Task: estimate the r2SCAN result for a complex of a vanadium dopant on a Si site and a H interstitial in 4H-silicon carbide (4H polytype, charge +2, C3v symmetry, atom: the defect's H, with 1 C and 1 V as neighbours) (remark: further local modes may be missing).
Answer: largest wavenumber from the one-atom partial Hessian (rest of the lattice frozen) 3042 cm⁻¹, single-atom vibrational frequency along the axis of intermediate stiffness with all other atoms frozen 560 cm⁻¹ and lowest vibrational wavenumber from the single-atom partial Hessian (all other atoms frozen) 549 cm⁻¹

Q: What does r2SCAN give for N on Si's site next to interstitial O in diamond cubic Si in Fd-3m (charge 0, C1 symmetry, atom: the defect's N, with 3 Si as neighbours)?
A: The largest wavenumber from the one-atom partial Hessian (rest of the lattice frozen) is 692 cm⁻¹, the single-atom vibrational frequency along the axis of intermediate stiffness with all other atoms frozen is 605 cm⁻¹ and the lowest vibrational wavenumber from the single-atom partial Hessian (all other atoms frozen) is 327 cm⁻¹.